Calculated properties

* Mo5RuAgAl (space group Pmm2): optPBE-vdW N(E) within ~0.4 eV of EF 0.640 states/eV per atom
* Bi2AsSe (space group R-3m): r2SCAN formation energy -0.08 eV/atom
* Ag7AuGe2Sb (space group Cm): PET-OMAD-S (machine-learned potential) bulk modulus B0 97 GPa
* Zn6SSe5 (space group Pmm2), In_Zn center (site 3 of 4), 1 of 24 replaced: r²SCAN+rVV10 calculated width of the largest electronic gap close to EF 1.661 eV, calculated gap between the highest occupied and lowest unoccupied levels 0.000 eV